First-principles data

| crystal | theory | remark | result |
|---|---|---|---|
| Ru(PF$_3$)$_5$(g) + 15 HCHO(g) → Ru(s) + 15 CO(g) + 5 PH$_3$(g) + 15 HF(g) | r2SCAN+rVV10//rev-vdW-DF2 | this method missed its lab check, putting depositions too far uphill | reaction Gibbs energy at 300 °C with all gaseous species at partial pressures of 1 bar -0.34 eV |
| the reaction Ni(PF3)4(g) + 2 SiH2Cl2(g) → NiSi2(s) + 4 PF3(g) + 4 HCl(g) | rev-vdW-DF2 | this method missed its lab check, putting depositions too far uphill | reaction Gibbs energy at 200 °C with all gaseous species at partial pressures of 1 bar -0.07 eV |
| reaction 3 NiSi(s) + Ni(PF3)4(g) → 2/3 Ni5P4(s) + 2/3 NiP2(s) + 3 SiF4(g) | rev-vdW-DF2 | this method missed its lab check, putting depositions too far uphill | reaction Gibbs energy at 200 °C with all gaseous species at partial pressures of 1 bar -10.24 eV; reaction Gibbs energy at 300 °C with all gaseous species at partial pressures of 1 bar -10.48 eV; reaction Gibbs energy at 400 °C with all gaseous species at partial pressures of 1 bar -10.72 eV |